Calculated properties

| crystal | method | result |
|---|---|---|
| Heusler Ru2VSi | r²SCANh | calculated bandgap energy 0.00 eV |
| crocoite (PbCrO4) | HSE06 | second-order elastic constant C33 36.5 GPa; second-order elastic constant C44 23.8 GPa; second-order elastic constant C66 16.0 GPa |